- Ca4Nb2O9 [P-3c1]: a calculation of effective masses (r²SCAN on HSE06's structure, without spin-orbit coupling) density-of-states mass of the electrons 17.79 mₑ, density-of-states mass of the holes 17.21 mₑ, mean hole mass 33.30 mₑ, electrons' least distance to the next band, among the states near their edge 0.00 eV, electron mass in the lightest direction 6.89 mₑ, electron mass in the heaviest direction 10.22 mₑ
- double perovskite Cs2NaBiCl6: r²SCAN+rVV10 density-of-states mass of the electrons 1.75 mₑ, density-of-states mass of the holes 8.86 mₑ, electrons' least distance to the next band, among the states near their edge 0.62 eV, electron mass in the lightest direction 0.66 mₑ, electron mass in the heaviest direction 0.66 mₑ, distance from the electrons' edge to the other spin's 0.00 eV